| crystal | symmetry | system | functional | remark | result |
|---|---|---|---|---|---|
| β-Si3N4(0001) with 6.0 NH2 and 6.0 NH per nm² | - | surface N atom (bonded to 2 H and Si, and to Co of the adsorbate; donating an H bond to N; level with the adsorbate-free surface's top heavy atom) beside the adsorbed product of the step Co(CO)3(NO) → Co(CO)2(NO)* + CO, coverage 0.67 per nm² | r²SCAN on r²SCAN+rVV10 geometries | the product may have lower forms | Bader charge of N (ground state) -1.56 e; Bader charge of N (with the core hole, counting its charge) -1.45 e |
| wurtzite gallium(III) nitride | P63mc, #186 | O_{N}-In_{Ga} complex, charge +1, atom: N with 3 Ga at 1.93 to 1.94 Å and 1 In at 2.09 Å, 2.1 Å from the defect | DFT-r2SCAN | - | Bader charge of N (ground state) -1.59 e; change in the Bader charge of N (from the perfect crystal) 0.02 e |
| clean AlN(10-10) surface | - | surface N atom (bonded to 3 Al, and to C of the adsorbate; level with the adsorbate-free surface's top heavy atom) beside reacted W(CO)6 (split into C6O5W (on Al and N) and O (on Al)), coverage 1.08 per nm² | r²SCAN on r²SCAN+rVV10 geometries | other products may be lower | Bader charge of N (ground state) -1.97 e; Bader charge of N (with the core hole, counting its charge) -1.58 e |
| (111)-oriented TiN with one NH on every N site of the next growth layer | - | surface N atom (bonded to 2 H and 3 Ti; donating an H bond to Cl, donating an H bond to N; 0.2 Å above the adsorbate-free surface's top heavy atom) beside intact adsorbed AlCl3, coverage 1.08 per nm² | r²SCAN on r²SCAN+rVV10 geometries | an idealized termination; a bond of the surface opens | Bader charge of N (ground state) -1.51 e; Bader charge of N (with the core hole, counting its charge) -1.41 e |
| H–Si(110) (one Si–H bond per top-layer atom) | - | N atom (in F2HN, which has no bond to the surface; bonded to H and 2 F; donating an H bond to F) of reacted NF3 (split into F2HN (with H from the slab, with no bond to the surface) and F (on Si)), coverage 0.80 per nm² | r²SCAN on r²SCAN+rVV10 geometries | other products may be lower; less sure, as electrons probably drifted into a level that the hole pulls down; a charge-transfer final state, so the main line may lie higher | Bader charge of N (with the core hole, counting its charge) -0.01 e; adsorbate's gain of Bader electrons with the core hole (which overstates the charge transfer) 0.49 |